Within ωB97M-V//r2SCAN+rVV10, AlCl3 adsorbed on AlN(0001) with OH on 3/4 of the top Al atoms and H2O on the remaining 1/4 (coverage 1.00 per nm², intact) (remark: not checked against measurements; the slab has an unscreened polarization field; counts from the monomer, though the vapour can be largely dimers; the surface is metastable, as it has a lower form; a bond of the surface opens) is found to have a ΔE$_{ads}$ (negative means binding) of -2.90 eV.
bare m-ZrO$_2$(001) with adsorbed H$_2$S (associative (non-dissociative) adsorption at 0.93 nm⁻²) was studied in RPBE-D3//r2SCAN+rVV10 (remark: not checked against measurements; the surface is metastable, as it has a lower form; at best metastable, as a reacted form is lower in r2SCAN+rVV10), where its ΔE$_{ads}$ (negative means binding) equals -0.73 eV.
Within RPBE-D3//r2SCAN+rVV10, AsH3 adsorbed on hydroxylated anatase TiO2(001), with 4.7 terminal OH per nm² (coverage 0.78 per nm², intact) (remark: not checked against measurements; the real surface's reconstruction is left out) is found to have a ΔE$_{ads}$ (negative means binding) of -0.35 eV.
Within ωB97M-V//r2SCAN+rVV10, NF$_3$ adsorbed on clean Si(100)-(2×2), primitive cell, buckled dimers (associative (non-dissociative) adsorption at 0.85 nm⁻²) (remark: the same calculation in r2SCAN+rVV10 missed its lab check; at best metastable, as a reacted form is lower in r2SCAN+rVV10) is found to have a ΔE$_{ads}$ (negative means binding) of -0.34 eV.
Within ωB97M-V//r2SCAN+rVV10, SiH$_2$ on an amorphous SiO$_2$ film surface with [OH] = 4.1 nm⁻² (associative (non-dissociative) adsorption at 0.69 nm⁻²) (remark: the same calculation in r2SCAN+rVV10 missed its lab check; one small patch, and a learned potential made the glass; the surface is metastable, as it has a lower form; at best metastable, as a reacted form is lower in r2SCAN+rVV10) is found to have a ΔE$_{ads}$ (negative means binding) of -1.13 eV.
Within r2SCAN+rVV10, B$_2$H$_6$ on an initially clean (100) surface of MgO (associative (non-dissociative) adsorption at 0.71 nm⁻²) (remark: not checked against measurements; at best metastable, as a reacted form is lower in r2SCAN+rVV10) is found to have a ΔE$_{ads}$ (negative means binding) of -0.33 eV.
SiH$_2$/hydroxylated α-Al$_2$O$_3$(0001), bridging OH density 15.3 nm⁻² (associative (non-dissociative) adsorption at 0.73 nm⁻²) was studied in ωB97M-V//r2SCAN+rVV10 (remark: not checked against measurements), where its ΔE$_{ads}$ (negative means binding) equals -1.81 eV.
Within r2SCAN+rVV10//rev-vdW-DF2, CH$_3$OH/Rh(211) (remark: the same calculation in rev-vdW-DF2 missed its lab check; the slab's lower magnetic state isn't used) is found to have a binding energy to the surface (negative if bound) of -0.98 eV and a formation energy w.r.t. CH$_4$(g) + H$_2$O(g) + H$_2$(g) of 0.30 eV.
Within r2SCAN+rVV10//rev-vdW-DF2, CH$_2$CCH$_2$/Co(0001) (remark: the same calculation in rev-vdW-DF2 missed its lab check; the program warned about an electronic state) is found to have a binding energy to the surface (negative if bound) of -1.82 eV and a formation energy w.r.t. CH$_4$(g) + H$_2$(g) of 3.38 eV.
Within RPBE//rev-vdW-DF2, Al(CH$_3$)$_3$ adsorbed on CH$_3$-precovered Mo(110) with 7.1 CH$_3$ per nm² (A = 1.12 nm²) (remark: the same calculation in rev-vdW-DF2 missed its lab check on clean surfaces) is found to have a binding energy to the surface (negative if bound) of 0.26 eV.
cyclo[C(CHCH2)CHCHCHCHCH] adsorbed on Ru(10-15) was studied in RPBE//rev-vdW-DF2 (remark: the same calculation in rev-vdW-DF2 missed its lab check), where its binding energy to the surface (negative if bound) equals -1.86 eV and its formation energy w.r.t. CH$_4$(g) + H$_2$(g) equals 7.96 eV.
Within r2SCAN+rVV10, atomic O adsorbed on GaAs(100)-(2×2), ending in As-S pairs (surface coverage 0.78 /nm²) (remark: not checked against measurements; a bond of the surface opens) is found to have a ΔE$_{ads}$ (negative means binding) of -4.98 eV and a binding energy relative to ½ O$_2$ (negative = more stable than ½ O$_2$) of -2.15 eV.
Within r2SCAN+rVV10 in VASP, Ga(NMe2)3 adsorbed on fluorinated bixbyite In2O3(111), with 10.1 F per nm² (associative (non-dissociative) adsorption at 0.56 nm⁻²) (remark: not checked against measurements; the gap nearly closes, so it's sensitive to the cell and method; one of several forms of this termination; counts from the monomer, though the vapour can be largely dimers; a bond of the surface opens) is found to have a ΔE$_{ads}$ (negative means binding) of -3.55 eV.
Si(OMe)4 adsorbed on bare Cu(111) (associative (non-dissociative) adsorption at 1.14 nm⁻²) was studied in r2SCAN+rVV10 (remark: this method missed its lab check), where its ΔE$_{ads}$ (negative means binding) equals -1.05 eV.
Mo(CO)6 on clean Cu2O(111) (coverage 0.81 per nm², intact) was studied in HSE06-D3//r2SCAN+rVV10 (remark: not checked against measurements; partly dissociated, with a bond stretched by over 18%; a bond of the surface opens), where its ΔE$_{ads}$ (negative means binding) equals -1.22 eV.
SiH3(NMe2) adsorbed on β-Si3N4(0001) with 6.0 F and 6.0 NH per nm² (associative (non-dissociative) adsorption at 0.67 nm⁻²) was studied in ωB97M-V//r2SCAN+rVV10 (remark: not checked against measurements), where its ΔE$_{ads}$ (negative means binding) equals -0.56 eV.
NH$_3$ on the clean WC(0001) surface, W-terminated (associative (non-dissociative) adsorption at 1.14 nm⁻²) was studied in vdW-DF2 (remark: the same calculation in r2SCAN+rVV10 missed its lab check), where its ΔE$_{ads}$ (negative means binding) equals -0.98 eV.
Within HSE06-D3//r2SCAN+rVV10, NO adsorbed on Si0.5Ge0.5(100)-(2×1), with one H on each dimer atom (coverage 0.82 per nm², intact) (remark: not checked against measurements; one random arrangement of the alloy; at best metastable, as a reacted form is lower in r2SCAN+rVV10) is found to have a ΔE$_{ads}$ (negative means binding) of -0.15 eV.
clean beta-phase Ga$_2$O$_3$(010) substrate after HBr adsorption (associative (non-dissociative) adsorption at 0.73 nm⁻²) was studied in rev-vdW-DF2//r2SCAN+rVV10 (remark: not checked against measurements; the surface is metastable, as it has a lower form; at best metastable, as a reacted form is lower in r2SCAN+rVV10), where its ΔE$_{ads}$ (negative means binding) equals -0.62 eV.
ZrCl$_4$ adsorbed on OH-terminated 4H-SiC(0001), with one OH on each top Si atom (associative (non-dissociative) adsorption at 1.02 nm⁻²) was studied in rev-vdW-DF2//r2SCAN+rVV10 (remark: not checked against measurements; an idealized termination), where its ΔE$_{ads}$ (negative means binding) equals -0.36 eV.
PH3 adsorbed on TiN(111), with a full layer of NH in the places of the next N (coverage 1.08 per nm², intact) was studied in r2SCAN+rVV10 (remark: not checked against measurements; an idealized termination), where its ΔE$_{ads}$ (negative means binding) equals -0.21 eV.
Within optB88-vdW//rev-vdW-DF2, SiO adsorbed on Al/Ir-terminated IrAl(110) (remark: the same calculation in rev-vdW-DF2 missed its lab check; a pose that displaces a surface atom is lower) is found to have a binding energy to the surface (negative if bound) of -2.66 eV and a formation energy w.r.t. H$_2$O(g) + SiH$_4$(g) + H$_2$(g) of -1.43 eV.
RhF$_6$ adsorbed on RhSi(011) (MnP type, b < a < c setting) with Si termination was studied in RPBE//rev-vdW-DF2 (remark: the same calculation in rev-vdW-DF2 missed its lab check), where its binding energy to the surface (negative if bound) equals -5.44 eV and its reaction energy of formation from solid rhodium, gaseous HF and gaseous H$_2$ equals 1.91 eV.
Within vdW-DF2, HF on an initially clean (100) surface of TaC (associative (non-dissociative) adsorption at 0.78 nm⁻²) (remark: the same calculation in r2SCAN+rVV10 missed its lab check; at best metastable, as a reacted form is lower in r2SCAN+rVV10) is found to have a ΔE$_{ads}$ (negative means binding) of -0.33 eV.
CH$_3$(ads) on RuAl(100) with Al termination was studied in RPBE//rev-vdW-DF2 (remark: the same calculation in rev-vdW-DF2 missed its lab check), where its binding energy to the surface (negative if bound) equals -2.03 eV and its formation energy w.r.t. CH$_4$(g) + H$_2$(g) equals 0.34 eV.
Mo(N(CH3)2)4 adsorbed on Mo/N-terminated β-Mo2N(001) was studied in optB88-vdW//rev-vdW-DF2 (remark: the same calculation in rev-vdW-DF2 missed its lab check), where its binding energy to the surface (negative if bound) equals -4.11 eV and its formation energy (reference phases: Mo(s), CH$_4$(g), NH$_3$(g), H$_2$(g)) equals 4.72 eV.
Within HSE06-D3//r2SCAN+rVV10, BH3 adsorbed on bare monoclinic HfO2(-111) (coverage 0.76 per nm², intact) (remark: not checked against measurements; counts from the monomer, though the vapour can be largely dimers) is found to have a ΔE$_{ads}$ (negative means binding) of -2.48 eV.
CF adsorbed on clean Ge(100)-(2×2), primitive cell, buckled dimers (associative (non-dissociative) adsorption at 0.78 nm⁻²) was studied in r2SCAN+rVV10 (remark: this method missed its lab check; at best metastable, as a reacted form is lower in r2SCAN+rVV10), where its ΔE$_{ads}$ (negative means binding) equals -2.65 eV.
Within optB88-vdW//rev-vdW-DF2, Ir(acac)(CO)$_2$ on Ir(211) (acac: acetylacetonate) (remark: the same calculation in rev-vdW-DF2 missed its lab check) is found to have a binding energy to the surface (negative if bound) of -4.24 eV and a formation energy (reference phases: Ir(s), CH$_4$(g), H$_2$O(g), H$_2$(g)) of 5.07 eV.
Within rev-vdW-DF2//r2SCAN+rVV10, ZrCl$_4$ adsorbed on fluorinated rutile SnO$_2$(110) with 4.7 terminal and 4.7 bridging F per nm² (associative (non-dissociative) adsorption at 0.78 nm⁻²) (remark: not checked against measurements; partly dissociated, with a bond stretched by over 18%; depends on the slab's thickness; a bond of the surface opens) is found to have a ΔE$_{ads}$ (negative means binding) of -1.08 eV.
Within HSE06-D3//r2SCAN+rVV10, tBuNH2 adsorbed on a free monolayer of MoS2 (coverage 0.72 per nm², intact) (remark: not checked against measurements) is found to have a ΔE$_{ads}$ (negative means binding) of -0.48 eV.
Within r2SCAN+rVV10, MeSH adsorbed on bare monoclinic WO3(001) (associative (non-dissociative) adsorption at 0.92 nm⁻²) (remark: not checked against measurements) is found to have a ΔE$_{ads}$ (negative means binding) of -1.09 eV.